Au_3 on clean β-Mo2N(001), most favorable stacked or standing-up configuration by DFT-PBEsol => shortest Au-Au distance within the cluster 2.50 Å, shortest distance to a surface Mo atom 2.76 Å, net Bader charge on the cluster -0.81 e, net Hirshfeld spin moment on the cluster 0.0 μB, adhesion energy against the free cluster frozen in this shape (positive if bound) 4.11 eV